Within HSE, Ni3Si (space group P63/mmc) (remark: doubtful: it includes the strain energy of another functional's geometry) is found to have an enthalpy of formation of -0.37 eV atom⁻¹. Experiment gives Ni3Si (Pm-3m) a formation enthalpy of -35.5 kcal/mol (298 K).

Within RPA@r²SCAN, KLiO (space group P4/nmm) (remark: doubtful: it includes the strain energy of another functional's geometry) is found to have an enthalpy of formation of -1.59 eV atom⁻¹.

Pt$_4$Pd$_3$Al (space group I4/mmm) was studied in GGA-PBEsol, where its enthalpy of formation equals -0.37 eV atom⁻¹.

Within SOGGA, PtAuAg2 (space group R3m) (remark: doubtful: it includes the strain energy of another functional's geometry) is found to have an enthalpy of formation of -0.01 eV atom⁻¹.

HfSi$_2$C$_3$ (space group P3m1) was studied in HSE, where its enthalpy of formation equals -0.14 eV atom⁻¹.

Mg$_2$Cd$_3$ZnSe$_6$ (space group C222) was studied in LDA (remark: doubtful: it includes the strain energy of another functional's geometry), where its enthalpy of formation equals -0.77 eV atom⁻¹.

Within HSE, Pb$_3$ZnSTe$_3$ (space group Amm2) is found to have an enthalpy of formation of -0.46 eV atom⁻¹.

Ca$_2$NbO$_3$ (space group C2/m) was studied in r²SCAN, where its enthalpy of formation equals -2.62 eV atom⁻¹.

Within PET-MAD-S 1.6 (machine-learned potential), LaScOs (space group P4/nmm) (remark: doubtful: it relaxed to a cell whose proportions differ from the given one's by over 8%) is found to have an enthalpy of formation of -0.22 eV atom⁻¹.

Nb$_2$PtAl$_3$ (space group P6$_3$/mmc) was studied in vdW-DF-cx, where its enthalpy of formation equals -0.65 eV atom⁻¹.

AlSnSe3 (space group P-31m) was studied in rVV10, where its enthalpy of formation equals -0.45 eV atom⁻¹.

Within RPA@PBEsol, WPt$_2$Ni (space group I4/mmm) (remark: doubtful: it includes the strain energy of another functional's geometry) is found to have an enthalpy of formation of -0.26 eV atom⁻¹.

Within r²SCAN, Cs2ZnMgI2Br4 (space group I4/mmm) is found to have an enthalpy of formation of -1.60 eV atom⁻¹.

ordered Hf$_{0.25}$Zr$_{0.5}$Ti$_{0.25}$O$_2$ (space group Cmm2) was studied in WC (remark: doubtful: it includes the strain energy of another functional's geometry), where its enthalpy of formation equals -3.37 eV atom⁻¹.

Within PET-OMat-S (machine-learned potential), Ta$_3$Ti$_3$N$_4$ (space group P4mm) is found to have an enthalpy of formation of -1.12 eV atom⁻¹.

Within optB88-vdW, ordered NbAs$_{0.25}$P$_{0.75}$ (space group C2) (remark: doubtful: it includes the strain energy of another functional's geometry) is found to have an enthalpy of formation of -0.91 eV atom⁻¹.